Calculated properties

collision-limit rate theory on PBE0-D3(BJ)//ωB97X-D3(BJ) gives the gas-phase ligand exchange CuI + Al(N(CH3)2)3 → Cu(N(CH3)2) + Al(N(CH3)2)2I (remark: not checked against measurements; no saddle was found, and the real rate may be far lower; the pair may be trapped as a complex) a log10 rate constant (upper bound, cm3 molecule-1 s-1, 100 °C, high-P limit) of -24.2, a log10 rate constant (upper bound, cm3 molecule-1 s-1, 200 °C, high-P limit) of -20.6, a log10 rate constant (upper bound, cm3 molecule-1 s-1, 300 °C, high-P limit) of -18.3 and a log10 rate constant (upper bound, cm3 molecule-1 s-1, 400 °C, high-P limit) of -16.7.
G0W0@ωB97X-D3(BJ)//ωB97X-D3(BJ) predicts that gaseous Zr(OH)4 (name: tetrahydroxozirconium) (remark: not checked against measurements) has a binding energy of occupied level 1 counted down from the HOMO, degenerate levels counted once of 11.2 eV, a binding energy of occupied level 2 counted down from the HOMO, degenerate levels counted once of 11.8 eV, a binding energy of occupied level 3 counted down from the HOMO, degenerate levels counted once of 12.5 eV, a binding energy of occupied level 4 counted down from the HOMO, degenerate levels counted once of 16.5 eV, a binding energy of occupied level 5 counted down from the HOMO, degenerate levels counted once of 29.7 eV and a binding energy of occupied level 6 counted down from the HOMO, degenerate levels counted once of 37.8 eV.
HSE06 gives a F–Ba defect pair (F_O–Ba_Hf) in monoclinic hafnium dioxide in #14 (on the O site with 3 Hf neighbours at a mean 2.08 Å, net spin 0 μB at charge +1 and 1 μB at charge 0) (remark: one charge is never the lowest (negative U); from an extrapolated curve; such barriers missed their lab check, and real ones can be far lower) a classical electron capture barrier at charge +1 from the configuration coordinate diagram of 0.01 eV and a non-radiative electron-capture barrier by Marcus theory, starting from charge state +1 of 0.08 eV.
rev-vdW-DF2 predicts that the reaction Rh(CH2CHCHCH2)(Cp)* + O* → Rh(CH2CHCHCH)(Cp)* + OH* on Rh(111) precovered with 10.2 O per nm² (1.57 nm² cell) (remark: this method missed its lab check on clean surfaces' barriers; an adsorbate's ring lies on the surface, and has nearly left its metal; only an estimate, as no saddle converged) has an E_act vs. separately adsorbed reactants of 1.59 eV.
rev-vdW-DF2 predicts that the band of the torsion of OH bonded to Si (mixed with the torsion of OH bonded to Ge; one mode per cell) at the reacting site before the step Ge-O-H* + Hf(NMe2)4 → Ge-O-Hf(NMe2)3* + HNMe2 (earlier: GeCl4 binds at O-H and loses Cl as HCl, then H2O replaces the grafted group's Cl with OH, releasing HCl (three times)) on α-cristobalite SiO₂(101) surface with 4.9 single silanol groups per nm² (1.6 nm² cell) (remark: such values missed their lab check in r2SCAN+rVV10; less sure, as it couples to atoms that were held) has an ω_harm of 512 cm^-1.
HSE06 gives interstitial C next to interstitial C in 4H-SiC in P63mc (net spin 1 μB at charge +1 and 0 μB at charge 0) (remark: such values missed their lab check) a PL band width W(0 K) for electron capture by the +1 state of 0.50 eV.
r2SCAN+rVV10//rev-vdW-DF2 predicts that the reaction Al(N(CH3)2)3* → Al(N(CH3)2)2* + N(CH3)2* on Al-terminated RuAl(100) precovered with 16.1 O per nm² (1.61 nm² cell) (remark: the same calculation in rev-vdW-DF2 missed its lab check on clean surfaces' barriers; the surface itself rearranges; the layer rearranges into a lower form than its reference; counts from the reactant's rearranged layer; the top may be too high, as its layer is in a higher form than the reactant's; may include a further rebuilding of the surface; only an estimate, as no saddle converged) has a forward activation barrier from the adsorbed reactant of 1.97 eV.
transition-state theory on r2SCAN+rVV10 gives the reaction W-O + H2S → W-SH + H-O of one molecule with one W-O bond in glassy WO₃ (at one 1.93 Å bond picked as typical, with the attacked W bonded to 6 O, and the leaving O to 2 W at an angle of 109° to the bond) (remark: not checked against measurements; a learned potential made the glass; its cells are open ones, with large voids; may be several orders of magnitude too high; the search is unsure in glasses with a metal; the attacked bond doesn't fully break; a higher saddle may lie on the way; no tunnelling or back reaction) a log10(k/s⁻¹) at 25 °C, with the molecule already next to the bond of -7.6 and a log10 of the rate in s⁻¹, normalized per bond, at the equilibrium gas loading for 1 bar and 25 °C of -7.6.